First-principles data

| Formula | Space group | Theory | Result |
|---|---|---|---|
| potassium scandium neptunium sulfide K₂Sc₂NpS₆ | C2/m | r2SCAN+rVV10 shifted to the HSE06 gap | refractive index at 589 nm normal to the ab plane 2.11; RI at 589 nm (vibration direction 6° from a) 2.35; 589 nm refractive index along an indicatrix axis inclined at 6° to b 2.36 |
| cesium silver neptunium selenide CsAgNpSe₃ | Cmcm | r2SCAN+rVV10 shifted to the HSE06 gap | refractive index for 589 nm light polarised parallel to the a-axis 2.98; index of refraction along b at a wavelength of 589 nm 2.56; c-axis refractive index at 589 nm 3.89 |
| MgP₄O₆Cl₁₀ | P-1 | r2SCAN+rVV10 shifted to the HSE06 gap | 589 nm index of refraction with vibration direction approximately normal to (100) 1.64; 589 nm refractive index along an indicatrix axis inclined at 9° to b 1.67; refractive index n for 589 nm light polarised at 12° to the c axis 1.67 |
| francium sodium manganese hydride Fr₂NaMnH₆ | P-3m1 | r2SCAN shifted to the HSE06 gap | ordinary index n_o at 589 nm (E ⊥ c) 1.79; c-axis refractive index at 589 nm 1.76 |
| thallium lanthanum neptunium telluride Tl₃LaNp₂Te₆ | C2/m | r2SCAN+rVV10 shifted to the HSE06 gap | refractive index at 589 nm normal to the ab plane 3.24; refractive index for 589 nm light polarised parallel to the a-axis 3.96; index of refraction along b at a wavelength of 589 nm 3.99 |
| Ba3CaMo2O9 | C2 | r2SCAN+U shifted to the HSE06 gap | refractive index n for 589 nm light polarised at 13° to the c axis 2.14; index of refraction along b at a wavelength of 589 nm 1.91; RI at 589 nm (vibration direction 12° from a) 2.92 |
| Rb2HAsO4·6H2O | Cc | r2SCAN shifted to the HSE06 gap | RI at 589 nm (vibration direction 43° from a) 1.48; index of refraction along b at a wavelength of 589 nm 1.50; refractive index n for 589 nm light polarised at 39° to the c axis 1.50 |
| neptunium titanium oxide NpTi₂O₆ | C2/m | r2SCAN shifted to the HSE06 gap | refractive index n for 589 nm light polarised at 10° to the c axis 2.21; 589 nm refractive index along an indicatrix axis inclined at 38° to b 2.23; RI at 589 nm (vibration direction 52° from a) 2.23 |
| C₁₁H₁₃N₅NiOS₄ | P2₁ | r2SCAN+rVV10 shifted to the HSE06 gap | refractive index for 589 nm light polarised parallel to the a-axis 1.89; refractive index at 589 nm normal to the ab plane 2.89; index of refraction along b at a wavelength of 589 nm 3.38 |
| thallium gallium chloride TlGa₃Cl₈ | C2/m | r2SCAN+rVV10 shifted to the HSE06 gap | index of refraction along b at a wavelength of 589 nm 1.82; RI at 589 nm (vibration direction 3° from a) 1.83; refractive index n for 589 nm light polarised almost normal to the a–b plane 1.86 |
| GaPoBr | Pnnm | r2SCAN+rVV10 shifted to the HSE06 gap | refractive index for 589 nm light polarised parallel to the a-axis 3.00; index of refraction along b at a wavelength of 589 nm 2.79; c-axis refractive index at 589 nm 3.55 |
| KYGe2Cl8 | P-1 | r2SCAN+rVV10 shifted to the HSE06 gap | RI at 589 nm (vibration direction 38° from a) 1.84; refractive index n for 589 nm light polarised at 20° to the c axis 1.91; 589 nm refractive index along an indicatrix axis inclined at 42° to b 1.96 |
| francium potassium copper arsenide FrK₂Cu₃As₂ | R-3m | r2SCAN+rVV10 shifted to the HSE06 gap | ordinary index n_o at 589 nm (E ⊥ c) 3.40; c-axis refractive index at 589 nm 2.93 |
| Ag₂ScAsSe₄ | Imma | r2SCAN shifted to the HSE06 gap | refractive index for 589 nm light polarised parallel to the a-axis 5.72; index of refraction along b at a wavelength of 589 nm 5.50; c-axis refractive index at 589 nm 5.48 |
| RbNiPS₄ | I4/mcm | r2SCAN+rVV10 shifted to the HSE06 gap | ordinary index n_o at 589 nm (E ⊥ c) 1.92; c-axis refractive index at 589 nm 2.33 |
| cesium copper palladium oxide Cs₂CuPdO₄ | Amm2 | r2SCAN shifted to the HSE06 gap | refractive index for 589 nm light polarised parallel to the a-axis 0.01; index of refraction along b at a wavelength of 589 nm 1.63; c-axis refractive index at 589 nm 2.17 |
| ordered TlI₀.₈Br₀.₂ | Immm | r2SCAN shifted to the HSE06 gap with spin–orbit coupling | refractive index for 589 nm light polarised parallel to the a-axis 2.75; index of refraction along b at a wavelength of 589 nm 2.74; c-axis refractive index at 589 nm 2.75 |
| SrUO₂(TeO₃)₂ | C2/m | r2SCAN+rVV10 shifted to the HSE06 gap | RI at 589 nm (vibration direction 52° from a) 1.90; index of refraction along b at a wavelength of 589 nm 1.99; refractive index n for 589 nm light polarised at 31° to the c axis 2.08 |
| thallium tin molybdenum fluoride TlSn₂MoF₈ | P-1 | r2SCAN+U shifted to the HSE06 gap | refractive index n for 589 nm light polarised at 39° to the c axis 1.88; RI at 589 nm (vibration direction 28° from a) 1.90; refractive index n for 589 nm light polarised at 52° to the c axis 2.07 |
| yttrium copper hafnium sulfide YCuHfS₄ | Imma | r2SCAN shifted to the HSE06 gap | refractive index for 589 nm light polarised parallel to the a-axis 3.11; index of refraction along b at a wavelength of 589 nm 3.16; c-axis refractive index at 589 nm 3.14 |
| Ra2TiTaO6 | I4/mmm | r2SCAN+U shifted to the HSE06 gap | ordinary index n_o at 589 nm (E ⊥ c) 2.28; c-axis refractive index at 589 nm 2.22 |
| C₈H₂₃Cl₂N₃V | Cc | r2SCAN+rVV10 shifted to the HSE06 gap | refractive index for 589 nm light polarised parallel to the a-axis 1.56; refractive index at 589 nm normal to the ab plane 1.58; index of refraction along b at a wavelength of 589 nm 1.68 |
| ZrSnSe₃S | Pmn2₁ | r2SCAN+rVV10 shifted to the HSE06 gap | refractive index for 589 nm light polarised parallel to the a-axis 4.67; index of refraction along b at a wavelength of 589 nm 3.66; c-axis refractive index at 589 nm 3.07 |
| Th(SO₄)(OH)₂ | Pnma | r2SCAN shifted to the HSE06 gap | refractive index for 589 nm light polarised parallel to the a-axis 1.67; index of refraction along b at a wavelength of 589 nm 1.67; c-axis refractive index at 589 nm 1.65 |
| thallium zinc plutonium oxide Tl₂ZnPu₃O₁₂ | C2/m | r2SCAN shifted to the HSE06 gap | RI at 589 nm (vibration direction 11° from a) 2.28; index of refraction along b at a wavelength of 589 nm 2.45; refractive index n for 589 nm light polarised at 42° to the c axis 2.51 |
| KTlFe2Br8 | P-1 | r2SCAN+U+rVV10 shifted to the HSE06 gap | 589 nm refractive index along an indicatrix axis inclined at 26° to b 1.98; refractive index n for 589 nm light polarised at 51° to the c axis 2.03; refractive index n for 589 nm light polarised at 41° to the c axis 2.06 |
| yttrium scandium bromide YScBr₃ | C2/m | r2SCAN+rVV10 shifted to the HSE06 gap | index of refraction along b at a wavelength of 589 nm 2.08; refractive index n for 589 nm light polarised almost normal to the a–b plane 1.91; RI at 589 nm (vibration direction 7° from a) 2.07 |
| sodium lithium neptunium oxide Na₃Li₂NpO₆ | C2/m | r2SCAN shifted to the HSE06 gap | refractive index n for 589 nm light polarised almost normal to the a–b plane 1.96; index of refraction along b at a wavelength of 589 nm 2.01; RI at 589 nm (vibration direction 6° from a) 2.01 |
| AgZnFeF6 | P-31c | r2SCAN+U shifted to the HSE06 gap | ordinary index n_o at 589 nm (E ⊥ c) 1.63; c-axis refractive index at 589 nm 1.62 |
| strontium vanadium oxide Sr₂V₃O₉ | P2₁/c | r2SCAN+U shifted to the HSE06 gap | RI at 589 nm (vibration direction 10° from a) 2.06; index of refraction along b at a wavelength of 589 nm 2.07; refractive index n for 589 nm light polarised almost normal to the a–b plane 2.10 |
| Ba2Ca2Sb2Se | I4/mmm | r2SCAN+rVV10 shifted to the HSE06 gap | ordinary index n_o at 589 nm (E ⊥ c) 3.79; c-axis refractive index at 589 nm 3.67 |
| PbGe₂I₆ | R-3m | r2SCAN+rVV10 shifted to the HSE06 gap | ordinary index n_o at 589 nm (E ⊥ c) 3.01; c-axis refractive index at 589 nm 2.87 |